Computed values

With PBE0-D3(BJ), we obtain for the gas-phase reaction Ru(C5Me5)2 → Ru(C5Me5) + C5Me5 (remark: not checked against measurements) a reaction entropy at 298 K and 1 bar of 242 J/(mol K).
Calculations on the vapor-phase ligand metathesis of WO₂Cl₂ with SiH(CH₃)₃ giving WH(O)₂Cl and SiCl(CH₃)₃ with ωB97X-D3(BJ) yield a reaction entropy at 298 K and 1 bar of 8.0 J/(mol K) and a zero-point contribution to the reaction enthalpy of -1.4 kJ/mol.
With ωB97X-D3(BJ), we obtain for the reaction of SiCl₃NH₂ with NH₃ to form SiCl₂(NH₂)₂ and HCl in the gas phase a reaction entropy at 298 K and 1 bar of -10.8 J/(mol K) and a zero-point contribution to the reaction enthalpy of -5.8 kJ/mol.
With ωB97X-D3(BJ), we obtain for the gas-phase protolysis Co(tmeda)Cl2 + (CH3)3CNH2 → Co((CH3)3CNH)(tmeda)Cl + HCl (tmeda: tetramethylethylenediamine) a reaction entropy at 298 K and 1 bar of -31.3 J/(mol K) and a zero-point contribution to the reaction enthalpy of -15.2 kJ/mol.
Calculations on the gas-phase protolysis Rh(hfac)(CO)2 + N2H4 → Rh(NH2NH)(CO)2 + Hhfac (Hhfac: hexafluoroacetylacetone (enol), hfac: hexafluoroacetylacetonate) with ωB97X-D3(BJ) yield a reaction entropy at 298 K and 1 bar of 30.3 J/(mol K) and a zero-point contribution to the reaction enthalpy of 1.5 kJ/mol.
Calculations on vapor-phase SiCl₂ insertion into a bond of SnCl₂ producing Sn(SiCl₃)Cl with ωB97X-D3(BJ) yield a reaction entropy at 298 K and 1 bar of -158.8 J/(mol K) and a zero-point contribution to the reaction enthalpy of 5.9 kJ/mol.
With ωB97X-D3(BJ), we obtain for the vapor-phase ligand metathesis of B(CH₂CH₃)(CH₃)₂ with Zn(C₂H₅)₂ giving B(CH₂CH₃)₂(CH₃) and Zn(C₂H₅)(CH₃) a reaction entropy at 298 K and 1 bar of -0.3 J/(mol K) and a zero-point contribution to the reaction enthalpy of -0.7 kJ/mol.
With ωB97X-D3(BJ), we obtain for the reaction of WOF₄ with HBr to form WOBrF₃ and HF in the gas phase a reaction entropy at 298 K and 1 bar of 8.8 J/(mol K) and a zero-point contribution to the reaction enthalpy of 4.4 kJ/mol.
Calculations on the vapor-phase ligand metathesis of GaF₃ with BBr₃ giving GaBrF₂ and BBr₂F with ωB97X-D3(BJ) yield a reaction entropy at 298 K and 1 bar of 18.0 J/(mol K) and a zero-point contribution to the reaction enthalpy of 2.3 kJ/mol.
With ωB97X-D3(BJ), we obtain for the Sn(CH₂)(CH₃)₃ + H₂O abstraction channel of the gas-phase Sn(CH₃)₄ + OH reaction a reaction entropy at 298 K and 1 bar of 39.5 J/(mol K) and a zero-point contribution to the reaction enthalpy of -2.9 kJ/mol.
Calculations on RhCl(CO)₂ + HBr → RhHBrCl(CO)₂ (gas phase, oxidative addition) with ωB97X-D3(BJ) yield a reaction entropy at 298 K and 1 bar of -143.2 J/(mol K) and a zero-point contribution to the reaction enthalpy of 7.9 kJ/mol.
Calculations on the gas-phase reaction Mo(N(CH3)2)4 + cyclo[NHSiH2NHSiH2] → Mo(cyclo[NSiH2NHSiH2])(N(CH3)2)3 + HN(CH3)2 (second reactant: a molecular model of a silazane ring of two Si; surface modeled: silicon nitride) with ωB97X-D3(BJ) (remark: a structure keeps a stray imaginary mode) yield a reaction entropy at 298 K and 1 bar of 17.5 J/(mol K) and a zero-point contribution to the reaction enthalpy of 3.3 kJ/mol.
With ωB97X-D3(BJ), we obtain for the gas-phase protolysis TaHCp2(OH)2 + H2O → TaCp2(OH)3 + H2 a reaction entropy at 298 K and 1 bar of -13.3 J/(mol K) and a zero-point contribution to the reaction enthalpy of -25.8 kJ/mol.
Calculations on the gas-phase protolysis TiH2CpCl + H2 → TiH3Cp + HCl with ωB97X-D3(BJ) yield a reaction entropy at 298 K and 1 bar of 33.2 J/(mol K) and a zero-point contribution to the reaction enthalpy of 1.0 kJ/mol.
With ωB97X-D3(BJ), we obtain for the gas-phase ligand exchange Ni(CH2CHCH2)Cp + BCl3 → NiCpCl + BCl2CH2CHCH2 a reaction entropy at 298 K and 1 bar of 43.9 J/(mol K) and a zero-point contribution to the reaction enthalpy of -1.8 kJ/mol.
Calculations on the protolytic cleavage of a ligand from RuCl₄ by CH₃CH(CH₃)OH yielding Ru(CH₃CH(CH₃)O)Cl₃ and HCl in the gas phase with ωB97X-D3(BJ) (remark: a ground state's spin is unsure) yield a reaction entropy at 298 K and 1 bar of -24.7 J/(mol K) and a zero-point contribution to the reaction enthalpy of -9.4 kJ/mol.